Simulation summary

compound, space group, system, theory, result
NbWMo2Se8, Pmm2, -0.8% biaxial strain in the (010) plane, PBE+D3(BJ), cell volume per atom 19.8 Å3/atom
MgLu2Al, #225, -, DFT (r2SCAN), mean density of states in a window of roughly ±0.2 eV centred on E_F 0.536 states/eV per atom; Fermi-surface average of v_F 4.597 10⁵ m/s